DFT results

| crystal | case | functional | remark | Δ‡G (one step, 298 K, 1 bar, from separated reactants) [kJ mol⁻¹] | Δ‡G (one step, 500 K, 1 bar, from separated reactants) [kJ mol⁻¹] | Δ‡G (one step, 700 K, 1 bar, from separated reactants) [kJ mol⁻¹] |
|---|---|---|---|---|---|---|
| gas-phase reaction La(Me-amd)3 + H2O → La(OH)(Me-amd)2 + HMe-amd | Me-amd: N,N'-dimethylacetamidinato | ωB97M-V//PBE0-D3(BJ) | not checked against measurements; the saddle lies below the separated products; the reactants first form a complex; the barrier from the reactants' complex may be much higher | -15 | 20 | 55 |